α-Al2O3 (R-3c), Ca on Al's site next to Cl on O's site, charge 0 by DFT-r2SCAN => q_Bader(O) for one atom 3.1 Å from the defect center -1.61 e, average Bader charge of 2 O atoms 3.4 Å from the defect center -1.67 e, average Bader charge of 2 O atoms 3.7 Å from the defect center -1.67 e, q_Bader(O) for one atom 4.0 Å from the defect center -1.67 e, q_Bader(O) for one atom 4.3 Å from the defect center -1.67 e, q_Bader(O) for one atom 4.8 Å from the defect center -1.67 e
MgO, defect pair of substitutional F on the O site and substitutional F on the O site, charge 0, atom: F with 4 Mg at 1.92 to 2.34 Å, part of the defect by PBEsol ΔSCF on r2SCAN geometries (remark: such values missed their lab check, which had only other elements) => F 1s core-level shift with respect to F_O in the +1 charge state -1.89 eV
reaction SiH3N(CH3)2* → N(CH3)2* + SiH3* on Si-terminated PtSi(011) (axes b < a < c) precovered with 3.8 CH3 per nm², slab area 1.58 × 10⁻¹⁴ cm² per cell by RPBE//rev-vdW-DF2 (remark: any barrier to entering the layer is left out) => energy of the activated complex relative to the reactant in the gas phase 0.78 eV
Co substitution for Si at the (114)[1-10] symmetric tilt GB in C11b-type MoSi2, Si substitutional site, 2.6 Å off the boundary plane, 1 solute/0.81 nm² by DFT-r2SCAN (remark: not checked against measurements) => energy of the segregated solute minus that of the solute on a substitutional site in bulk MoSi2 -0.86 eV
4H-SiC (P63mc), Rh on Si's site, 4H polytype, charge -1, spin 1, on the hexagonal site of Si, about Cs symmetry, nucleus: C with 3 Si at 1.83 Å and 1 Rh at 2.08 Å, 2.08 Å from the atom with the most spin by r2SCAN on HSE06 geometries (remark: the ground state is unsure) => Voronoi spin population of the atom 0.182 electrons
rock-salt ZnO with 8.33% Y substitution and 4.17% compensating cation vacancies (both per cation site), zero pressure, one Zn42Y4O48 SQS by DFT-PBEsol (remark: the same calculation in HSE06 missed its lab check) => theoretical band gap Eg (counting any defect levels) 1.21 eV
bare Si(100), with buckled dimers (p(2×2)), surface Si atom (bonded to 3 Si, and to C of the adsorbate; 0.3 Å below the adsorbate-free surface's top heavy atom; one of 2 alike) beside intact adsorbed phenol, coverage 0.85 per nm² by r2SCAN on r2SCAN+rVV10 geometries => Bader atomic charge q(Si) in the electronic ground state 0.66 e, Bader charge of Si with the core hole (hole charge included) -0.81 e, spread of the Si 2p3/2 initial-state shifts across like atoms (highest minus lowest) 0.25 eV
a-In-Zn-O (cation ratio In:Zn = 1:5), O vacancy with one H 2.0 Å away (charge 0; as H on metal; the missing O was bonded to 4 Zn; the metals nearest to the vacant site are Zn at 1.9 Å, Zn at 1.9 Å, Zn at 2.3 Å, Zn at 2.4 Å and Zn at 3.4 Å) by LAK on r2SCAN geometries (remark: not checked against measurements; a learned potential made the glass; it may ionize in a larger cell; this form is never the stable one in HSE06) => In, Ga and H hyperfine-induced ESR width (SD of the full spectrum about its centre) 6.5 mT, second-moment width √M2 of the full In, Ga and H ESR hyperfine envelope omitting the nucleus with the largest share of M2 4.2 mT, fractional spin participation ratio in a supercell of approximately 150 atoms 0.075
Ga dangling bond with N_3 back-bonding and an added Br, near the Si3N4/GaN interface on the polar faces, 0.6 Å from the Si3N4/Ga-face GaN(0001) interface (interface 1), on the GaN side by DFT-HSE06 (remark: one site in one model; the site was built around H, so may be tight; a lower structure may be missing; the passivant also bonds to other atoms; not checked against measurements) => E_bind of Br (isolated-atom reference, positive = stable against loss of the atom), same charge 0 with and without the atom 2.04 eV, Eb vs. free Br atom (EF = Ev + Eg/2 in GaN, > 0 if bound) 1.00 eV
a 3-atom Nb cluster on TiN(111), with a full layer of F in the places of the next N, lowest form found, including any reaction with the surface by r2SCAN+rVV10 (remark: this method missed its lab check; it reacts with the surface, and a lower structure may well be missing; an idealized termination) => energy gain per atom on clustering of isolated adatoms (positive if clustering is favourable) 1.85 eV, formation energy per atom relative to the bulk metal 2.31 eV, Eb/n relative to isolated gas-phase atoms (positive = bound) 4.45 eV
amorphous In-Ga-Zn oxide (In:Ga:Zn = 2:1:3), Zn atom (bonded to 4 O; 3.91 Å from the defect) at an O vacancy with one H 3.6 Å away (charge -1; as H on metal; the missing O was bonded to 1 In, 2 Ga and 1 Zn; the metals nearest to the vacant site are Ga at 1.3 Å, In at 1.7 Å, Zn at 2.7 Å, Ga at 3.1 Å and Zn at 3.3 Å) by HSE06 on r2SCAN geometries (remark: such values missed their lab check; a learned potential made the glass; metals trap two of the electrons, and in HSE06 such forms are almost never as stable as charge +1) => ⁶⁷Zn NMR quadrupolar coupling parameter C_Q 38.8 MHz
amorphous SiO2 after drying, with 1.4 free OH/nm² and exposed, strained Si centers, N atom (in C8H24N4Ta; bonded to 2 C and Ta; accepting an H bond from O; one of 4 alike) of reacted Ta(NMe2)5 (split into C8H24N4Ta (on O) and C2H6N (on Si)), adsorbed at an areal density of 0.69/nm² by PBEsol ΔSCF on r2SCAN+rVV10 geometries (remark: not checked against measurements; one small patch, and a learned potential made the glass; the surface is metastable, as it has a lower form; other products may be lower) => N 1s BE shift, ref. N bonded to 2 C and Ta in gaseous Ta(NMe2)5, averaged over 5 such atoms 0.57 eV
Cu (Fm-3m, cubic), randomly placed Ar atoms on Cu sites, defect-to-lattice-site ratio 2.9:100 by DFT-PBEsol (remark: the lattice partly rebuilt itself on relaxing; a cell changed shape, which a film might not allow) => typical spacing from one argon atom to the closest other argon atom 2.91 Å, typical nearest-neighbor distance from Ar to Cu 2.52 Å, typical spacing from one copper atom to the closest other copper atom 2.47 Å
ZnTe, substitutional Si on the Zn site, 1×10²⁰ cm⁻³ neutral defects, silicon relaxed off-site into a vacancy–interstitial-like configuration by PBEsol (partly with r2SCAN force constants) + T-matrix and Boltzmann transport (remark: the same calculation in r2SCAN missed its lab check) => lattice thermal conductivity reduction at 300 K 53 %, increase in thermal resistivity at 300 K 52 m K/kW
free-standing ZrO2 slab (parent phase: non-polar orthorhombic Pbcn, orientation: (101), cation layers: 5), 5.0 x 5.6 x 5.2 Å reference cell for hkl, uncovered surfaces by r2SCAN+rVV10 (remark: not checked against measurements; the Pbcn crystal isn't quite a minimum; it may have no barrier to the lower form; only metastable; the k-mesh can miss a band edge) => IE (higher-E_vac face) 6.19 eV, EEA on the high-vacuum-level side of the film 2.54 eV
aqueous reaction of HF with Si(OH)3–NHSiH3 (a molecular model of silicon nitride) to cleave the Si–N linkage, 1 M etchant, 2 more waters treated explicitly, associative channel by r2SCAN-D4/SMD//B3LYP-D4 (remark: this method missed its lab check) => relative Gibbs energy of the pre-reactive complex (25 °C, separated reactants as zero) 14.0 kJ mol⁻¹, ΔG_TS1 relative to the sum of the isolated reactants (Si–F bond making, T = 25 °C) 46.4 kJ mol⁻¹, ΔG(INT) vs. separated reactants (adduct, 25 °C) -16.0 kJ mol⁻¹, G(TS2) − G(separated reactants) for the Si–N bond-breaking step at 25 °C -3.1 kJ mol⁻¹, ΔG(separated reactants → product complex) at 25 °C -43.4 kJ mol⁻¹
Ta2Si (I4/mcm, tetragonal), free-standing 1.17 nm thick (101) film, 18 atomic planes, Ta termination top and bottom, bulk-truncated d12(Ta–Si) = 0.34 Å, 300 K, I ∥ [1-1-1] by PBEsol on rescaled r2SCAN geometries (remark: not checked against measurements) => ballistic conductance per unit width 4.87 G₀/nm, ballistic electrical conductance divided by cross-section area 0.323 ×10¹⁵ S/m², ballistic conductance per unit area relative to bulk 0.731, fraction of bulk conductivity at the same constant scattering time 0.355
a-In-Ga-O (cation ratio In:Ga = 2:1), O atom (bonded to 2 In and 1 Ga; 2.77 Å from the defect) at an O vacancy holding one H (charge +1; as H on metal; the missing O was bonded to 3 In and 1 Ga; nearest metals In at 2.2 Å, In at 2.2 Å, In at 2.2 Å, Ga at 2.3 Å and Ga at 4.0 Å) by HSE06 on r2SCAN geometries (remark: such values missed their lab check; a learned potential made the glass) => ¹⁷O C_Q 4.72 MHz
aqueous cleavage of the Si-N bond of SiCl(OH)2-NHSiH3 (a cluster model of nitride with leftover Cl) by F⁻, 1 M etchant, 3 more waters treated explicitly, associative channel by ωB97M-V/C-PCM//B3LYP-D4 (remark: this method missed its lab check) => ΔG(separated reactants → product complex) at 25 °C -46.1 kJ mol⁻¹
MgSiO3 in the amorphous state, reaction Mg-O + NH3 → Mg-NH2 + H-O of one molecule with one Mg-O bond, at a representative 2.09 Å Mg–O bond, with the attacked Mg coordinated by 5 O, and the leaving O by 1 Si and 3 Mg at 91°, 95° and 104° to that bond by r2SCAN+rVV10 (remark: this method missed its lab check on reaction energies; a learned potential made the glass; other bonds change too; the search is unsure in glasses with a metal) => ΔE_rxn (vs. free molecule + empty glass, negative = favourable) 2.16 eV
formation of Mo(SiHCl2)Cl4 from MoCl5 and SiHCl via gas-phase insertion by r2SCAN-D4//ωB97X-D3(BJ) (remark: the same calculation in ωB97M-V missed its lab check on transition metals' reaction enthalpies; an atom bridges the metal and another atom in the product) => ΔHr(T = 298 K) -249.1 kJ mol⁻¹
zircon-type HfSiO4, diffusion of the S(O)-Va(O) complex, path: the lowest for long-range travel, charge +2 by DFT-HSE06 (remark: not checked against measurements) => barrier height for migration 2.51 eV, migration volume (positive if pressure raises the barrier) 4.7 Å3, rate of change of the diffusion barrier with equibiaxial tensile strain in the (001) plane -20 meV/%, min. dE_m/dε over orientations (uniaxial stress ∥ [100], tensile ε > 0) -158 meV/%, (∂Em/∂ε)_max over orientations, uniaxial stress along [100], tension positive 138 meV/%
elementary step SiIN(CH3)2* + * → N(CH3)2* + SiI* on Si-terminated Mo5Si3(110) by r2SCAN+rVV10//rev-vdW-DF2 (remark: the same calculation in rev-vdW-DF2 missed its lab check) => reaction barrier measured from the adsorbed reactant 0.98 eV
the reaction H2O* → OH* + H* on Ru/Si-terminated CsCl-type RuSi(110) precovered with 13.4 O per nm², 0.97 nm² cell by harmonic transition-state theory on optB88-vdW//rev-vdW-DF2 (remark: the same calculation in rev-vdW-DF2 missed its lab check on clean surfaces' barriers; the layer has a lower arrangement that the search missed; the surface itself rearranges; the layer rearranges into a higher form than its reference, and a lower one may exist; may include a further rebuilding of the surface; any barrier to entering the layer is left out) => log10 γ (reaction probability per gas-phase collision with the surface, no blocking by the layer, 300 °C) -3.4